Na₂Se₂S (Cmc2₁) by DFT (r2SCAN) => energy of mixing ΔE_mix (reference states: Na₂S₃ and Na₂Se₃, both in space group Cmc21) 27.05 meV atom⁻¹
Na4SeS5 (Cm) by DFT-PBEsol => energy of mixing ΔE_mix (reference states: Na₂S₃ and Na₂Se₃, both in space group Cmc21) -1.766 meV atom⁻¹